First-principles data

amorphous In-Ga-Zn oxide (In:Ga:Zn = 2:1:2), O atom (bonded to 3 In and 1 Zn; 3.94 Å from the defect) at an O vacancy (charge 0; the missing O was bonded to 3 In; nearest metals In at 1.8 Å, In at 1.9 Å, In at 2.5 Å, In at 3.2 Å and Zn at 3.5 Å); LAK on r2SCAN geometries (remark: such values missed their lab check; a learned potential made the glass); oxygen-17 quadrupolar coupling C_Q -2.36 MHz
amorphous InGaZnO4 (cooled at 270 K/ps), O atom (bonded to 1 In and 2 Ga; 2.93 Å from the defect) at interstitial H (charge -1; as H on metal; nearest metals Zn at 1.6 Å, In at 2.1 Å, Ga at 2.3 Å, Ga at 2.9 Å and Ga at 3.0 Å); r2SCAN (remark: such values missed their lab check; a learned potential made the glass; usually not the lowest form at this charge); oxygen-17 quadrupolar coupling C_Q 4.62 MHz; quadrupole asymmetry parameter η 0.66
amorphous In-Ga-Zn oxide (In:Ga:Zn = 2:2:1), O atom (bonded to 2 In and 1 Ga; 3.46 Å from the defect) at interstitial H (charge -1; as H on metal; nearest metals Ga at 1.6 Å, In at 1.9 Å, Ga at 2.7 Å, Zn at 3.1 Å and Ga at 3.2 Å); HSE06 on r2SCAN geometries (remark: such values missed their lab check; a learned potential made the glass; usually not the lowest form at this charge); oxygen-17 quadrupolar coupling C_Q 5.04 MHz
amorphous Ga2O3, O atom (bonded to 3 Ga; 3.01 Å from the defect) at an O vacancy holding two H (charge 0; as two H on metals; the missing O was bonded to 3 Ga; nearest metals Ga at 1.6 Å, Ga at 1.8 Å, Ga at 2.7 Å, Ga at 2.8 Å and Ga at 3.4 Å); HSE06 on r2SCAN geometries (remark: such values missed their lab check; a learned potential made the glass); oxygen-17 quadrupolar coupling C_Q 4.31 MHz
amorphous 1:3:6 indium-gallium-zinc oxide, O atom (bonded to 3 Ga; 3.19 Å from the defect) at interstitial H (charge -1; as H on metal; nearest metals Ga at 1.6 Å, Zn at 1.9 Å, Ga at 2.5 Å, Zn at 3.2 Å and Zn at 3.5 Å); LAK on r2SCAN geometries (remark: such values missed their lab check; a learned potential made the glass; usually not the lowest form at this charge); oxygen-17 quadrupolar coupling C_Q 4.95 MHz
amorphous In-Ga-Zn oxide (In:Ga:Zn = 1:1:2), O atom (bonded to 2 Ga and 1 Zn at 1.82 to 1.92 Å), defect-free, quenched sample 2; LAK on r2SCAN geometries (remark: such values missed their lab check; a learned potential made the glass); oxygen-17 quadrupolar coupling C_Q 4.94 MHz
amorphous In-Ga-Zn oxide (In:Ga:Zn = 3:1:2), O atom (bonded to 1 In, 1 Ga and 2 Zn at 1.87 to 2.20 Å) (the lower in coupling of 2 such), defect-free, quenched sample 6; LAK on r2SCAN geometries (remark: such values missed their lab check; a learned potential made the glass); oxygen-17 quadrupolar coupling C_Q -2.03 MHz